Calculated properties

Within RPBE//r2SCAN+rVV10, the reaction La* + 3 Cl* + 2 PEt3(g) → La vacancy + LaCl3(PEt3)2(g) at a top La atom (originally bonded to 8 Cl) on LaCl3(10-10) (in-plane supercell area: 1.96 nm2) (remark: not checked against measurements) is found to have an energy change of the overall reaction per etched atom of 0.76 eV.
Within rev-vdW-DF2, the conversion of adsorbed ethylcyclopentadiene to surface-bound ethylcyclopentadienyl and atomic hydrogen on Rh(100) (EtCpH: 1-ethylcyclopentadiene) (remark: not checked against measurements) is found to have an energy of reaction with all species adsorbed separately of -0.78 eV.
The ligand transfer F* + WCl6 → Cl* + WFCl5, which hands Cl to a top Li atom (originally bonded to 5 F) on LiF(100) (in-plane supercell area: 1.18 nm2) was studied in HSE06-D3(BJ)//r2SCAN+rVV10 (remark: r2SCAN+rVV10 missed its lab check on barriers; a higher saddle may lie on the way; a lower path may exist), where its barrier height measured from the adsorbed state equals 1.19 eV, its E_TS − E_separated reactants equals 0.42 eV, its reverse activation barrier relative to the adsorbed products equals 1.29 eV and its overall activation barrier including product desorption (maximum energy increase from any state to a subsequent one) equals 1.19 eV.
an excess Zn atom in non-crystalline MgSiO3 (Fermi level at the middle of the band gap) was studied in PBEsol on r2SCAN geometries (remark: not checked against measurements; a learned potential made the glass), where its equilibrium charge state equals 2 e.
Within harmonic transition-state theory on RPBE//rev-vdW-DF2, the decomposition of CH2NH2* into CHNH2* and H* over Ni/Si-terminated NiSi(010) (lattice constants ordered b < a < c) is found to have a log10(k_1/s⁻¹), forward step, T = 200 °C of 1.6, a log10(k_1/s⁻¹), forward step, T = 300 °C of 3.8, a log10(k_1/s⁻¹), forward step, T = 400 °C of 5.4 and a lg(k_rev/s⁻¹) at 300 °C, site-normalised, unit coverages of 5.9.
A C atom (in C3H6O2; bonded to 2 H and 2 C) of reacted EtCOOH (turned into C4H9O2 (with CH3 from the slab, on Si)) on amorphous SiO2 with 2.1 OSiMe3 and 2.1 OH per nm² (coverage 0.69 per nm²) was studied in HSE06 ΔSCF on r2SCAN+rVV10 geometries (remark: not checked against measurements; one small patch, and a learned potential made the glass; the surface is metastable, as it has a lower form; other products may be lower), where its core-level C 1s binding-energy shift (relative to C bonded to 2 H and 2 C in gaseous EtCOOH) equals -1.86 eV.
Within DD-r2SCAN, the C_Si–Co_i pair in diamond cubic Si [Fd-3m] (most stable configuration of each charge state) is found to have a defect relaxation volume for q = 0 of -23.9 Å^3, a lowest (most negative or least positive) strain derivative of the formation energy among defect orientations, (001) biaxial tension, q = 0 of 150 meV/%, a maximum dE_f/dε over defect orientations for biaxial tensile strain in the (001) plane, charge state 0 of 262 meV/%, a strain derivative of the defect formation energy for uniaxial stress along [110] (tensile strain positive), charge state 0, minimum over defect orientations of 70 meV/% and a strain sensitivity of the defect formation energy under [110] uniaxial tensile stress, signed maximum over orientations (q = 0) of 142 meV/%.
An O atom (bonded to 1 In and 3 Zn; 3.83 Å from the defect) at an O vacancy (charge 0; the missing O was bonded to 2 In and 2 Zn; nearest metals In at 1.5 Å, Zn at 2.0 Å, In at 2.5 Å, Zn at 2.5 Å and Zn at 3.3 Å) in amorphous In-Zn-O with In:Zn = 1:5 was studied in r2SCAN (remark: such values missed their lab check; a learned potential made the glass; includes a lasting rearrangement of the glass), where its ¹⁷O NMR quadrupolar coupling parameter C_Q equals -1.35 MHz and its quadrupole asymmetry parameter η equals 0.52.
The reaction Zr* + 4 F* + 3 SiI4(g) → Zr vacancy + ZrFI3(g) + 3 SiFI3(g) at a top Zr atom (originally bonded to 6 F) on (-111) surface of β-ZrF4 (in-plane supercell area: 1.80 nm2) was studied in ωB97M-V//r2SCAN+rVV10 (remark: r2SCAN+rVV10 missed its lab check on which materials etch), where its energy change of the overall reaction per etched atom equals 2.08 eV.
Within r2SCAN, a V_O–2H complex near the Al2O3/cation-terminated In0.5Ga0.5As(001) interface (depth 0.1 Å in In0.5Ga0.5As from interface 1, upper cation-terminated In0.5Ga0.5As(001)/Al2O3 interface) (remark: one site in one model; not checked against measurements) is found to have a binding energy (positive if bound) relative to 2 separate atoms of interstitial H 4.4 Å into the amorphous Al2O3 (Fermi level at the VBM of In0.5Ga0.5As) of -2.32 eV, a binding energy (positive if bound) relative to 2 separate atoms of interstitial H 4.4 Å into the amorphous Al2O3 (Fermi level at mid-gap of In0.5Ga0.5As) of -2.32 eV and a binding energy (positive if bound) relative to 2 separate atoms of interstitial H 4.4 Å into the amorphous Al2O3 (Fermi level at the CBM of In0.5Ga0.5As) of -2.29 eV.
the attack of HF(aq) that breaks the Si–N bond of Si(NH2)3-NH2 (a cluster representing silicon nitride) (no further explicit waters, etchant at 1 mol/L, associative path) was studied in LC-ωPBE-D3(BJ)/SMD//B3LYP-D4 (remark: this method missed its lab check; ωB97M-V's Si-N barriers are far below those from measured etch rates), where its Gibbs free energy barrier at 25 °C (largest rise from the reactants or any preceding minimum) equals 37.1 kJ/mol and its log10 of the pseudo-first-order Eyring rate constant per bond in s⁻¹ at 25 °C and 1 mol/L etchant equals 6.3.
N(CH3)4⁺-assisted Ge–Si cleavage by aqueous OH⁻ in the GeH(OH)2-SiH3 model of SiGe (associative mechanism, 3 additional explicit waters, preformed etchant complex at 1 mol/L) was studied in PBE0-D3(BJ)/SMD//B3LYP-D4 (remark: this method missed its lab check; the change with temperature is unreliable; ωB97M-V's barriers for Ge and SiGe are far above those from measured etch rates), where its log10 k (Eyring, per bond, k in s⁻¹, 80 °C, 1 M preassociated etchant) equals 0.6.
The point defect Ge_La in A-type La2O3 (total magnetic moment 0 μB for q = +1 and 1 μB for q = 0) was studied in HSE06 (remark: one charge is never the lowest (negative U)), where its ε(+1/0) − E_v equals 4.03 eV and its E_c − ε(+1/0) equals 1.21 eV.
Within RPBE on r2SCAN+rVV10 geometries, a shorted capacitor of polar (Pca21) HfO2 (001) between Ti-ended TiN(111) electrodes (8 cation planes thick, rock-salt TiN strained to fit the film, abrupt single-domain model, polarization counted from cubic fluorite, with 1/2 O added and 1/2 H added for each outermost cation at its top interface, polarized away from the top interface) (remark: not checked against measurements; includes any change in the interface's reconstruction) is found to have a stoichiometric-to-hydroxylated interface energy change, referenced to O2 and H2 at 0 K, uncorrected of -4.85 eV per OH added.
An O atom (bonded to 2 In and 1 Ga; 2.73 Å from the defect) at an O vacancy (charge +2; the missing O was bonded to 4 In; nearest metals In at 2.0 Å, In at 2.3 Å, In at 2.5 Å, In at 2.6 Å and In at 3.1 Å) in amorphous 4:1:1 indium-gallium-zinc oxide was studied in HSE06 on r2SCAN geometries (remark: such values missed their lab check; a learned potential made the glass; includes a lasting rearrangement of the glass), where its ¹⁷O NMR quadrupolar coupling parameter C_Q equals 3.13 MHz.
Hf(MeCp)2(NH3) adsorbed on Hf/N-terminated HfN(100) was studied in rev-vdW-DF2 (remark: some starts fell apart, so it may be short-lived), where its Hf–N bond length in the adsorbate equals 2.44 Å.